Simulation summary

Crystal, Space group, Functional, net magnetic moment μ [μ_B/atom]
ZnCo4Se8, F-43m, DFT-r2SCAN, 0.00
Mo4Fe25, I-43m, DFT-r2SCAN, 2.11
Tl2CuBrCl3, Cmmm, r²SCAN+U+rVV10, 0.00
MgRuSn2, Cmcm, DFT-r2SCAN, 0.00
CrMn2As4, C2/m, DFT-r2SCAN, 1.21
Sr3CoO5, I4/mcm, r²SCAN+U, 0.00
ScCo2NiB, P4/mmm, DFT-r2SCAN, 0.00
FrEuF3, Pm-3m, DFT-r2SCAN, 1.40
AuIn2PuO8, C2/m, r²SCAN+U, 0.00
Y2TiRuSi2, P-4m2, DFT-r2SCAN, 0.13
YNbSn, P4/nmm, DFT-r2SCAN, 0.21
Fe2NiPt, I-4m2, DFT-r2SCAN, 1.83
Hf6Co5, Immm, DFT-r2SCAN, 0.30
hexavanadium tridecaoxide, Fmmm, r²SCAN+U, 0.00
ScCo6Ge4, P-6m2, DFT-r2SCAN, 0.00
LaCo4Cu, P-6m2, DFT-r2SCAN, 0.96
La4Ti2O4Se5, Cmc21, DFT-r2SCAN, 0.00
CuGa2(SeO3)4, P21/c, r²SCAN+U+rVV10, 0.00
Cu3GaCr8Se16, R3m, DFT-r2SCAN, 0.80
CoAs2O6, P-31m, r²SCAN+U, 0.00
Sr2RhIrO8, P-1, DFT-r2SCAN, 0.00
Mn2TiSnO6, R3, r²SCAN+U, 0.00
LiPdGeO4, Imma, DFT-r2SCAN, 0.00
UNiAl, P-62m, DFT-r2SCAN, 0.00
CeAuBr6, C2/m, r²SCAN+rVV10, 0.00
CrGeWO6, P42nm, r²SCAN+U, 0.00
K4U3NpO12, Im-3m, r²SCAN+U, 0.00
Na3MnNp3S8, R-3m, DFT-r2SCAN, 1.00
Ti5TaAl4, P4/mmm, DFT-r2SCAN, 0.11
Sr6As3F, Cmc21, r²SCAN+rVV10, 0.18
EuAg4In8, I4/mmm, DFT-r2SCAN, 0.00
LiCeCu2P2, P-3m1, DFT-r2SCAN, 0.16